| crystal | symmetry | functional | highest vibration at Γ, without the longitudinal shift [cm⁻¹] | lowest optical vibration [cm⁻¹] | root-mean-square frequency of the vibrations [cm⁻¹] |
|---|---|---|---|---|---|
| Tc3P | I-42m | r2SCAN | 450 | 31 | 237.4 |